Simulation summary

According to PBE, Pb2ZrHfO6 [Cm] has a frequency of the lowest Γ-point optical mode (negative values denote imaginary frequencies) of 30.43 cm-1, a direction-averaged optical dielectric constant of 5.820 and a mean long-wavelength refractive index of 2.413. According to PBE, CoAl3 [Pm-3m] (-3% uniaxial strain along [111]) has a frequency of the lowest Γ-point optical mode (negative values denote imaginary frequencies) of 123.7 cm-1. According to SevenNet-l3i5 (machine-learned potential), GeTi3C3Sn [Pmmm] has a frequency of the lowest Γ-point optical mode (negative values denote imaginary frequencies) of -280.5 cm-1. At the PET-OMAD-S (machine-learned potential) level, Ga3V3N8 [P-6] shows a frequency of the lowest Γ-point optical mode (negative values denote imaginary frequencies) of -38.46 cm-1. At the PET-MAD-S 1.6 (machine-learned potential) level, t-Te (uniaxial strain ε = +2.4% along [0001]) shows a frequency of the lowest Γ-point optical mode (negative values denote imaginary frequencies) of 80.34 cm-1. At the r2SCAN level, α-AlH3 (-1.6% (0001) biaxial strain) shows a frequency of the lowest Γ-point optical mode (negative values denote imaginary frequencies) of 327.8 cm-1. At the CHGNet 0.3.0+D3(BJ) (machine-learned potential) level, Sb2S3 [Pnma] (+1.5% uniaxial strain along [010], other dimensions held) shows a frequency of the lowest Γ-point optical mode (negative values denote imaginary frequencies) of -36.52 cm-1. According to GFN1-xTB (tight binding), Ga2In3BN6 [Amm2] has a frequency of the lowest Γ-point optical mode (negative values denote imaginary frequencies) of -490.1 cm-1. According to CHGNet 0.3.0 (machine-learned potential), Ca2VGeO6 [P4/mmm] has a frequency of the lowest Γ-point optical mode (negative values denote imaginary frequencies) of -53.78 cm-1. At the PBEsol level, Ti2NBr [P-6m2] (+1% biaxial strain in the (0001) plane) shows a frequency of the lowest Γ-point optical mode (negative values denote imaginary frequencies) of 162.6 cm-1. At the SevenNet-l3i5 (machine-learned potential) level, ScRh3C [Pm-3m] shows a frequency of the lowest Γ-point optical mode (negative values denote imaginary frequencies) of 100.5 cm-1. At the PW91 level, white tin (Sn) shows a frequency of the lowest Γ-point optical mode (negative values denote imaginary frequencies) of 46.31 cm-1. According to PET-OMAD-S (machine-learned potential), HfMoN [I-4m2] has a frequency of the lowest Γ-point optical mode (negative values denote imaginary frequencies) of 144.5 cm-1. At the PET-OMat-S (machine-learned potential) level, TlGaTe2 [R-3m] shows a frequency of the lowest Γ-point optical mode (negative values denote imaginary frequencies) of 41.97 cm-1. At the revPBE+D3(BJ) level, wurtzite ZnO [P63mc] shows a frequency of the lowest Γ-point optical mode (negative values denote imaginary frequencies) of 89.23 cm-1. According to PET-OMat-S (machine-learned potential), HfNiSi2 [Pmn21] has a frequency of the lowest Γ-point optical mode (negative values denote imaginary frequencies) of 78.78 cm-1.